{"formula": "sublimation Ba2(C9H19N4)4(s) → Ba2(C9H19N4)4(g) (C9H19N4 has SMILES CC(=CC(C)=NN(C)C)[N-]N(C)C)", "case": "molecular solid, space group: P-1, formula units per primitive cell: 1", "xc": "r2SCAN+rVV10//rev-vdW-DF2", "remark": "the same calculation in rev-vdW-DF2 missed its lab check on differences between like compounds", "static sublimation energy (no vibrations) [kJ/mol]": 242.5, "sublimation enthalpy at 298 K [kJ/mol]": 239.1}
{"formula": "solid Fe(C13H15N2)2 (C13H15N2 has SMILES CC(C)(C)[N-]c1cccc2cccnc12)", "case": "molecular solid, C2/c, 4 f.u. per primitive cell", "xc": "r2SCAN-D4//rev-vdW-DF2", "remark": "the same calculation in rev-vdW-DF2 missed its lab check on differences between like compounds", "static sublimation energy (no vibrations) [kJ/mol]": 156.7, "sublimation enthalpy at 298 K (estimated as the static energy minus 2RT) [kJ/mol]": 151.8, "D4 dispersion part of the static sublimation energy [kJ/mol]": 108.8}
{"formula": "solid Pd(C11H11N2)(acac) (C11H11N2 has SMILES Cc1cc(C)c(-c2ccccn2)[n-]1)", "case": "molecular solid, P21/c, 8 f.u. per primitive cell", "xc": "r2SCAN-D4//rev-vdW-DF2", "remark": "the same calculation in rev-vdW-DF2 missed its lab check on differences between like compounds", "static sublimation energy (no vibrations) [kJ/mol]": 143.1, "sublimation enthalpy at 298 K (estimated as the static energy minus 2RT) [kJ/mol]": 138.1, "D4 dispersion part of the static sublimation energy [kJ/mol]": 86.5}
{"formula": "sublimation Zr2(C7H17N2O)2(OEt)6(s) → Zr2(C7H17N2O)2(OEt)6(g) (C7H17N2O has SMILES CN(C)CC([O-])CN(C)C)", "case": "ordered P-1 representation of a disordered molecular crystal, 2-formula-unit primitive cell, hypothetically packed as in the analogous Ti compound", "xc": "PBE0-D4//rev-vdW-DF2", "remark": "the same calculation in rev-vdW-DF2 missed its lab check on differences between like compounds", "static sublimation energy (no vibrations) [kJ/mol]": 154.7, "sublimation enthalpy at 298 K (estimated as the static energy minus 2RT) [kJ/mol]": 149.8, "D4 dispersion part of the static sublimation energy [kJ/mol]": 181.1}
{"formula": "solid Fe(C17H29)(P5) (C17H29 has SMILES CC(C)(C)c1cc(C(C)(C)C)[c-](C(C)(C)C)c1)", "case": "molecular solid, P21/c, 4 f.u. per primitive cell", "xc": "r2SCAN+rVV10//rev-vdW-DF2", "remark": "the same calculation in rev-vdW-DF2 missed its lab check on differences between like compounds", "static sublimation energy (no vibrations) [kJ/mol]": 135.6, "sublimation enthalpy at 298 K (estimated as the static energy minus 2RT) [kJ/mol]": 130.7}
{"formula": "solid Dy(C10H10F7O2)3(phen) (C10H10F7O2 has SMILES CC(C)(C)C(=O)C=C([O-])C(F)(F)C(F)(F)C(F)(F)F)", "case": "molecular solid, P21/c, 4 f.u. per primitive cell", "xc": "PBE0-D4//rev-vdW-DF2", "remark": "the same calculation in rev-vdW-DF2 missed its lab check on differences between like compounds", "static sublimation energy (no vibrations) [kJ/mol]": 162.5, "sublimation enthalpy at 298 K (estimated as the static energy minus 2RT) [kJ/mol]": 157.6, "D4 dispersion part of the static sublimation energy [kJ/mol]": 192.0}
{"formula": "solid Pb(C13H22NS2)2 (C13H22NS2 has SMILES S=C([S-])N(C1CCCCC1)C1CCCCC1)", "case": "molecular crystal, space group P21/c, 4 formula units per primitive cell", "xc": "PBE0-D4//rev-vdW-DF2", "remark": "the same calculation in rev-vdW-DF2 missed its lab check on differences between like compounds", "static sublimation energy (no vibrations) [kJ/mol]": 198.1, "sublimation enthalpy at 298 K (estimated as the static energy minus 2RT) [kJ/mol]": 193.1, "D4 dispersion part of the static sublimation energy [kJ/mol]": 211.4}
{"formula": "solid Fe(C10H16N)2 (C10H16N has SMILES CC(C)(C)NCc1ccc[cH-]1)", "case": "crystallizing as discrete molecules in P21, with Z = 2 for the primitive cell", "xc": "r2SCAN-D4//rev-vdW-DF2", "remark": "the same calculation in rev-vdW-DF2 missed its lab check on differences between like compounds", "static sublimation energy (no vibrations) [kJ/mol]": 120.2, "sublimation enthalpy at 298 K (estimated as the static energy minus 2RT) [kJ/mol]": 115.3, "D4 dispersion part of the static sublimation energy [kJ/mol]": 80.5}
{"formula": "solid Lu(C12H22NO2)3 (C12H22NO2 has SMILES CCC(C=C([O-])C(C)(C)C)=NCCOC)", "case": "molecular crystal, space group P21/c, 4 formula units per primitive cell, hypothetical packing copied from the Er analogue", "xc": "r2SCAN+rVV10//rev-vdW-DF2", "remark": "the same calculation in rev-vdW-DF2 missed its lab check on differences between like compounds", "static sublimation energy (no vibrations) [kJ/mol]": 200.4, "sublimation enthalpy at 298 K (estimated as the static energy minus 2RT) [kJ/mol]": 195.5}
{"formula": "solid Cr(C8H12BN)(CO)3 (C8H12BN has SMILES C1=CB2CCCCN2C=C1)", "case": "molecular solid, P21/c, 4 f.u. per primitive cell", "xc": "r2SCAN-D4//rev-vdW-DF2", "remark": "the same calculation in rev-vdW-DF2 missed its lab check on differences between like compounds", "static sublimation energy (no vibrations) [kJ/mol]": 112.1, "sublimation enthalpy at 298 K [kJ/mol]": 106.3, "D4 dispersion part of the static sublimation energy [kJ/mol]": 61.2}
{"formula": "the sublimation Al2(C4H11OSi)2(CH2SiMe3)4(s) → Al2(C4H11OSi)2(CH2SiMe3)4(g) (C4H11OSi has SMILES C[Si](C)(C)C[O-], CH2SiMe3 has SMILES C[Si](C)(C)[CH2-])", "case": "molecular crystal, space group P-1, 2 formula units per primitive cell, hypothetical packing copied from the Ga analogue", "xc": "rev-vdW-DF2", "remark": "this method missed its lab check on differences between like compounds; this functional's sublimation energies depend on the pseudopotentials", "static sublimation energy (no vibrations) [kJ/mol]": 170.3, "sublimation enthalpy at 298 K [kJ/mol]": 166.9, "energy to separate the crystal into unrelaxed molecules [kJ/mol]": 178.6, "energy change of a free molecule on relaxing from its shape in the crystal [kJ/mol]": -8.4}
{"formula": "solid Gd(C13H32N3Si2)2(C6H16NSi) (C13H32N3Si2 has SMILES CC(C)N=C([N-]C(C)C)N([Si](C)(C)C)[Si](C)(C)C, C6H16NSi has SMILES CC(C)[N-][Si](C)(C)C)", "case": "molecular solid, space group: P21/c, formula units per primitive cell: 4, packing: hypothetical, from the Ce analog", "xc": "r2SCAN-D4//rev-vdW-DF2", "remark": "the same calculation in rev-vdW-DF2 missed its lab check on differences between like compounds", "static sublimation energy (no vibrations) [kJ/mol]": 153.7, "sublimation enthalpy at 298 K (estimated as the static energy minus 2RT) [kJ/mol]": 148.8, "D4 dispersion part of the static sublimation energy [kJ/mol]": 124.5}
{"formula": "solid Mn(C17H23)2 (C17H23 has SMILES CC(C)(C)c1c[c-](C(C)(C)C)c2ccccc12)", "case": "molecular solid, P21/c, 4 f.u. per primitive cell", "xc": "r2SCAN-D4//rev-vdW-DF2", "remark": "the same calculation in rev-vdW-DF2 missed its lab check on differences between like compounds", "static sublimation energy (no vibrations) [kJ/mol]": 141.1, "sublimation enthalpy at 298 K (estimated as the static energy minus 2RT) [kJ/mol]": 136.2, "D4 dispersion part of the static sublimation energy [kJ/mol]": 105.9}
{"formula": "solid C4N4S4Si (SMILES S=C=N[Si](N=C=S)(N=C=S)N=C=S)", "case": "molecular crystal, space group I41/a, 8 formula units per primitive cell", "xc": "r2SCAN-D4//rev-vdW-DF2", "remark": "the same calculation in rev-vdW-DF2 missed its lab check on differences between like compounds", "static sublimation energy (no vibrations) [kJ/mol]": 107.6, "sublimation enthalpy at 298 K [kJ/mol]": 103.4, "D4 dispersion part of the static sublimation energy [kJ/mol]": 64.2}
{"formula": "solid V(C11H16N)2 (C11H16N has SMILES CN1CCC(c2ccc[cH-]2)CC1)", "case": "molecular solid, P-1, 2 f.u. per primitive cell", "xc": "r2SCAN+rVV10//rev-vdW-DF2", "remark": "the same calculation in rev-vdW-DF2 missed its lab check on differences between like compounds", "static sublimation energy (no vibrations) [kJ/mol]": 164.5, "sublimation enthalpy at 298 K (estimated as the static energy minus 2RT) [kJ/mol]": 159.5}
{"formula": "solid Mn(C5H5)(C3H4)(CO)2 (C3H4 has SMILES C=C=C)", "case": "molecular crystal, space group P21/c, 8 formula units per primitive cell", "xc": "r2SCAN-D4//rev-vdW-DF2", "remark": "the same calculation in rev-vdW-DF2 missed its lab check on differences between like compounds", "static sublimation energy (no vibrations) [kJ/mol]": 84.1, "sublimation enthalpy at 298 K (estimated as the static energy minus 2RT) [kJ/mol]": 79.2, "D4 dispersion part of the static sublimation energy [kJ/mol]": 48.7}
{"formula": "the sublimation 1/2 Pb2(hmds)2(OiPr)2(s) → PbC9H25NOSi2(g)", "case": "molecular crystal, space group P-1, 1 formula unit per primitive cell", "xc": "r2SCAN+rVV10//rev-vdW-DF2", "remark": "the same calculation in rev-vdW-DF2 missed its lab check on differences between like compounds", "static sublimation energy (no vibrations) [kJ/mol]": 162.3, "sublimation enthalpy at 298 K [kJ/mol]": 158.8}
{"formula": "solid Al2Co(acac)4(OiPr)4", "case": "molecular solid, C2/c, 2 f.u. per primitive cell", "xc": "PBE0-D4//rev-vdW-DF2", "remark": "the same calculation in rev-vdW-DF2 missed its lab check on differences between like compounds", "static sublimation energy (no vibrations) [kJ/mol]": 161.0, "sublimation enthalpy at 298 K (estimated as the static energy minus 2RT) [kJ/mol]": 156.0, "D4 dispersion part of the static sublimation energy [kJ/mol]": 198.2}
{"formula": "solid Sc(C8H13O3)3 (C8H13O3 has SMILES CC([O-])=CC(=O)OC(C)(C)C)", "case": "molecular solid, space group: P21/c, formula units per primitive cell: 4, packing: hypothetical, from the Fe analog", "xc": "r2SCAN-D4//rev-vdW-DF2", "remark": "the same calculation in rev-vdW-DF2 missed its lab check on differences between like compounds", "static sublimation energy (no vibrations) [kJ/mol]": 143.0, "sublimation enthalpy at 298 K (estimated as the static energy minus 2RT) [kJ/mol]": 138.0, "D4 dispersion part of the static sublimation energy [kJ/mol]": 103.8}
{"formula": "sublimation of 2 CdBr2(s) to Cd2Br4(g)", "case": "layered P63mc structure, 2 f.u. per primitive cell", "xc": "rev-vdW-DF2", "remark": "this method missed its lab check on differences between like compounds; this functional's sublimation energies depend on the pseudopotentials", "static sublimation energy (no vibrations) [kJ/mol]": 229.5, "sublimation enthalpy at 298 K [kJ/mol]": 224.7}
{"formula": "BiBr3 sublimation", "case": "layered C2/m structure, 2 f.u. per primitive cell", "xc": "rev-vdW-DF2", "remark": "this method missed its lab check on differences between like compounds; this functional's sublimation energies depend on the pseudopotentials", "static sublimation energy (no vibrations) [kJ/mol]": 137.3, "sublimation enthalpy at 298 K [kJ/mol]": 132.5}
{"formula": "1/4 Cu4(O2CCF3)4(s) → CuC2F3O2(g)", "case": "molecular crystal, P21/c, Z = 4 (primitive cell), ordered model of the disordered structure", "xc": "r2SCAN-D4//rev-vdW-DF2", "remark": "the same calculation in rev-vdW-DF2 missed its lab check on differences between like compounds", "static sublimation energy (no vibrations) [kJ/mol]": 283.7, "sublimation enthalpy at 298 K (estimated as the static energy minus 2RT) [kJ/mol]": 278.8}
{"formula": "sublimation 1/2 La2(OtBu)2(C5H5)4(s) → LaC14H19O(g)", "case": "molecular solid, space group: P21/c, formula units per primitive cell: 2, packing: hypothetical, from the Er analog", "xc": "r2SCAN-D4//rev-vdW-DF2", "remark": "the same calculation in rev-vdW-DF2 missed its lab check on differences between like compounds", "static sublimation energy (no vibrations) [kJ/mol]": 175.4, "sublimation enthalpy at 298 K [kJ/mol]": 167.8}
{"formula": "solid Fe(C13H9)(C5H5) (C13H9 has SMILES c1ccc2c(c1)cc1cccc[c-]12)", "case": "molecular crystal, space group Cmc21, 2 formula units per primitive cell", "xc": "PBE0-D4//rev-vdW-DF2", "remark": "the same calculation in rev-vdW-DF2 missed its lab check on differences between like compounds", "static sublimation energy (no vibrations) [kJ/mol]": 103.9, "sublimation enthalpy at 298 K [kJ/mol]": 98.1, "D4 dispersion part of the static sublimation energy [kJ/mol]": 109.6}
{"formula": "solid Cr(C7H5F3)(CO)3 (C7H5F3 has SMILES FC(F)(F)c1ccccc1)", "case": "molecular solid, P21/c, 4 f.u. per primitive cell", "xc": "rev-vdW-DF2", "remark": "this method missed its lab check on differences between like compounds; a free molecule wasn't fully relaxed; this functional's sublimation energies depend on the pseudopotentials", "static sublimation energy (no vibrations) [kJ/mol]": 101.2, "sublimation enthalpy at 298 K [kJ/mol]": 95.1, "energy to separate the crystal into unrelaxed molecules [kJ/mol]": 105.5, "energy change of a free molecule on relaxing from its shape in the crystal [kJ/mol]": -4.2}
{"formula": "solid Co(hfac)2(H2O)2", "case": "molecular solid, C2/c, 2 f.u. per primitive cell", "xc": "r2SCAN-D4//rev-vdW-DF2", "remark": "the same calculation in rev-vdW-DF2 missed its lab check on differences between like compounds; the crystal has an imaginary mode", "static sublimation energy (no vibrations) [kJ/mol]": 176.7, "sublimation enthalpy at 298 K [kJ/mol]": 170.5, "D4 dispersion part of the static sublimation energy [kJ/mol]": 64.6}
{"formula": "solid Fe(C11H5F6N3)(hfac)2 (C11H5F6N3 has SMILES FC(F)(F)c1cc(C(F)(F)F)nc(-c2ccccn2)n1)", "case": "molecular crystal, space group P21/c, 4 formula units per primitive cell", "xc": "r2SCAN+rVV10//rev-vdW-DF2", "remark": "the same calculation in rev-vdW-DF2 missed its lab check on differences between like compounds", "static sublimation energy (no vibrations) [kJ/mol]": 192.3, "sublimation enthalpy at 298 K (estimated as the static energy minus 2RT) [kJ/mol]": 187.3}
{"formula": "sublimation Zr2(C8H20N2Si)4(s) → Zr2(C8H20N2Si)4(g) (C8H20N2Si has SMILES CC(C)[N-][Si](C)(C)[N-]C(C)C)", "case": "molecular solid, P21/c, 4 f.u. per primitive cell", "xc": "r2SCAN-D4//rev-vdW-DF2", "remark": "the same calculation in rev-vdW-DF2 missed its lab check on differences between like compounds", "static sublimation energy (no vibrations) [kJ/mol]": 160.2, "sublimation enthalpy at 298 K (estimated as the static energy minus 2RT) [kJ/mol]": 155.3, "D4 dispersion part of the static sublimation energy [kJ/mol]": 128.9}
{"formula": "solid V(C10H21O)3O (C10H21O has SMILES CC(C)(C)C(C)([O-])C(C)(C)C)", "case": "molecular crystal, space group C2/c, 4 formula units per primitive cell, an ordered model of a disordered crystal", "xc": "r2SCAN+rVV10//rev-vdW-DF2", "remark": "the same calculation in rev-vdW-DF2 missed its lab check on differences between like compounds", "static sublimation energy (no vibrations) [kJ/mol]": 165.2, "sublimation enthalpy at 298 K (estimated as the static energy minus 2RT) [kJ/mol]": 160.2}
{"formula": "solid Tb(diglyme)(hfac)3", "case": "molecular crystal, P n a 2₁, 4 formula units in the unit cell", "xc": "PBE0-D4//rev-vdW-DF2", "remark": "the same calculation in rev-vdW-DF2 missed its lab check on differences between like compounds", "static sublimation energy (no vibrations) [kJ/mol]": 124.7, "sublimation enthalpy at 298 K (estimated as the static energy minus 2RT) [kJ/mol]": 119.7, "D4 dispersion part of the static sublimation energy [kJ/mol]": 125.2}
{"formula": "the sublimation 1/2 In2(C7H16NO2)2(Me)4(s) → InC9H22NO2(g) (C7H16NO2 has SMILES COCCNCC(C)(C)[O-])", "case": "molecular crystal, space group P-1, 2 formula units per primitive cell, hypothetical packing copied from the Al analogue", "xc": "r2SCAN+rVV10//rev-vdW-DF2", "remark": "the same calculation in rev-vdW-DF2 missed its lab check on differences between like compounds", "static sublimation energy (no vibrations) [kJ/mol]": 151.6, "sublimation enthalpy at 298 K (estimated as the static energy minus 2RT) [kJ/mol]": 146.6}
{"formula": "solid Li4Na4(OtBu)8", "case": "molecular crystal, space group P21, 4 formula units per primitive cell", "xc": "r2SCAN-D4//rev-vdW-DF2", "remark": "the same calculation in rev-vdW-DF2 missed its lab check on differences between like compounds", "static sublimation energy (no vibrations) [kJ/mol]": 132.5, "sublimation enthalpy at 298 K (estimated as the static energy minus 2RT) [kJ/mol]": 127.5, "D4 dispersion part of the static sublimation energy [kJ/mol]": 102.1}